Simulation summary

Within MEAM (force field), the (11-20) face of silicon carbide (R-3m) (4.6 Å thick layer) is found to have a surface energy of 3.40 J/m2. As measured, SiC (hexagonal, P63mc) has a mean surface energy of 3 J/m².
Within SevenNet-0 (machine-learned potential), the (11-20) surface of MnFe3 (P-6m2) (6.1 Å film) is found to have a surface energy of 2.22 J/m2.
Within MACE-MPA-0 (machine-learned potential), the (010) face of CdHg2ZnS4 (Cm) (4.1 Å thick layer) is found to have a surface energy of 0.18 J/m2.
The (11-20) face of MgZn3S2Te2 (P3m1) (10.4 Å thick layer) was studied in PET-OMAD-S+D3(BJ) (machine-learned potential), where its surface energy equals 0.56 J/m2.